{"formula": "MgSnN2", "sg": "No. 160", "case": "(11-20) face, 6.8 Å thick", "xc": "r2SCAN+D3(BJ)", "valence band maximum below the vacuum level [eV]": 5.27}
{"formula": "In4TeSeS2", "sg": "Cm", "xc": "r2SCAN+D3(BJ)", "cell volume per atom [Å^3/atom]": 29.9}